Calculated properties

We ran ωB97M(2)//PBE0-D3(BJ) on the gas-phase reaction MgCp(OiPr) → MgCp + OiPr (remark: not checked against measurements) and found that its enthalpy of bond dissociation at 298 K is 391.8 kJ/mol.
We ran PBE0-D3(BJ) on the gas-phase reaction SnCl4(py) → SnCl4 + pyridine (py: pyridine) (remark: not checked against measurements) and found that its enthalpy of bond dissociation at 298 K is 64.2 kJ/mol and its ΔS of reaction at T = 298 K and p = 1 bar is 154 J/(mol K).
When the gas-phase reaction AlMe2(CF3) → AlMe(CF3) + Me is calculated with PBE0-D3(BJ) (remark: not checked against measurements), the enthalpy of bond dissociation at 298 K is 336.0 kJ/mol and the ΔS of reaction at T = 298 K and p = 1 bar is 143 J/(mol K).
We ran PBE0-D3(BJ) on the gas-phase reaction TiCl3(NEt2) → TiCl2(NEt2) + Cl and found that its enthalpy of bond dissociation at 298 K is 400.5 kJ/mol and its ΔS of reaction at T = 298 K and p = 1 bar is 141 J/(mol K).
When the gas-phase reaction SeCl(hmds) → SeCl + hmds (hmds: bis(trimethylsilyl)amido) is calculated with r²SCAN-D4//PBE0-D3(BJ) (remark: not checked against measurements), the enthalpy of bond dissociation at 298 K is 260.9 kJ/mol.
We ran CCSD(T)//PBE0-D3(BJ) on the gas-phase reaction MnCp(CO)2(PH3) → MnCp(CO)2 + PH3 (remark: a ground state's spin is unsure) and found that its enthalpy of bond dissociation at 298 K is 181.7 kJ/mol.
We ran PBE0-D3(BJ) on the gas-phase reaction BiH2(SMe) → BiH2 + SMe (remark: not checked against measurements) and found that its enthalpy of bond dissociation at 298 K is 208.1 kJ/mol and its ΔS of reaction at T = 298 K and p = 1 bar is 153 J/(mol K).
We ran r²SCAN-D4//PBE0-D3(BJ) on the gas-phase reaction ZnH(OMe) → ZnH + OMe (remark: not checked against measurements) and found that its enthalpy of bond dissociation at 298 K is 341.2 kJ/mol.
We ran CCSD(T)//PBE0-D3(BJ) on the gas-phase reaction ZrCl2(NMe2)2 → ZrCl2(NMe2) + NMe2 (remark: not checked against measurements) and found that its enthalpy of bond dissociation at 298 K is 377.7 kJ/mol.
We ran PBE0-D3(BJ) on the gas-phase reaction Hf(SiH3)Cl3 → Hf(SiH3)Cl2 + Cl (remark: not checked against measurements) and found that its enthalpy of bond dissociation at 298 K is 520.5 kJ/mol and its ΔS of reaction at T = 298 K and p = 1 bar is 155 J/(mol K).
When the gas-phase reaction W(CO)5(PH3) → W(CO)5 + PH3 is calculated with PBE0-D3(BJ) (remark: this method missed its lab check), the enthalpy of bond dissociation at 298 K is 169.6 kJ/mol and the ΔS of reaction at T = 298 K and p = 1 bar is 155 J/(mol K).
We ran CCSD(T)//PBE0-D3(BJ) on the gas-phase reaction Be(NMe2)2 → Be(NMe2) + NMe2 (remark: not checked against measurements) and found that its enthalpy of bond dissociation at 298 K is 429.7 kJ/mol.
We ran r²SCAN-D4//PBE0-D3(BJ) on the gas-phase reaction Cr(thd)3 → Cr(thd)2 + thd (thd: 2,2,6,6-tetramethyl-3,5-heptanedionato) (remark: not checked against measurements) and found that its enthalpy of bond dissociation at 298 K is 373.5 kJ/mol.
When the gas-phase reaction AlMe2(Me-amd) → AlMe2 + Me-amd (Me-amd: N,N'-dimethylacetamidinato) is calculated with ωB97M(2)//PBE0-D3(BJ) (remark: not checked against measurements), the enthalpy of bond dissociation at 298 K is 505.2 kJ/mol.
We ran PBE0-D3(BJ) on the gas-phase reaction TaHF4 → TaF4 + H (remark: not checked against measurements) and found that its enthalpy of bond dissociation at 298 K is 277.1 kJ/mol and its ΔS of reaction at T = 298 K and p = 1 bar is 115 J/(mol K).
We ran PBE0-D3(BJ) on the gas-phase reaction InHBr2 → InHBr + Br (remark: not checked against measurements) and found that its enthalpy of bond dissociation at 298 K is 327.7 kJ/mol and its ΔS of reaction at T = 298 K and p = 1 bar is 134 J/(mol K).
We ran ωB97M-V//PBE0-D3(BJ) on the gas-phase reaction Be(OtBu)2 → Be(OtBu) + OtBu (remark: not checked against measurements) and found that its enthalpy of bond dissociation at 298 K is 525.1 kJ/mol, its ΔG (298 K, 1 bar) is 476 kJ/mol, its ΔG (500 K, 1 bar) is 439 kJ/mol and its ΔG (700 K, 1 bar) is 403 kJ/mol.
We ran CCSD(T)//PBE0-D3(BJ) on the gas-phase reaction Mg(dmp)2 → Mg(dmp) + dmp (dmp: 3-dimethylaminopropyl) (remark: not checked against measurements) and found that its enthalpy of bond dissociation at 298 K is 329.7 kJ/mol.
We ran ωB97M(2)//PBE0-D3(BJ) on the gas-phase reaction SiH3(iBu) → SiH3 + iBu and found that its enthalpy of bond dissociation at 298 K is 361.7 kJ/mol.
We ran ωB97M(2)//PBE0-D3(BJ) on the gas-phase reaction PtMe2(PMe3)2 → PtMe2(PMe3) + PMe3 (remark: not checked against measurements) and found that its enthalpy of bond dissociation at 298 K is 198.5 kJ/mol.
When the gas-phase reaction ZrCl3(dmp) → ZrCl3 + dmp (dmp: 3-dimethylaminopropyl) is calculated with r²SCAN-D4//PBE0-D3(BJ) (remark: not checked against measurements), the enthalpy of bond dissociation at 298 K is 342.5 kJ/mol.
We ran r²SCAN-D4//PBE0-D3(BJ) on the gas-phase reaction GeHF3 → GeHF2 + F and found that its enthalpy of bond dissociation at 298 K is 523.9 kJ/mol.
We ran r²SCAN-D4//PBE0-D3(BJ) on the gas-phase reaction PdCp2 → PdCp + Cp (remark: not checked against measurements; a ground state's spin is unsure; a structure keeps a stray imaginary mode) and found that its enthalpy of bond dissociation at 298 K is 268.6 kJ/mol.
When the gas-phase reaction Zr(vinyl)Cl3 → ZrCl3 + vinyl is calculated with r²SCAN-D4//PBE0-D3(BJ) (remark: not checked against measurements), the enthalpy of bond dissociation at 298 K is 313.5 kJ/mol.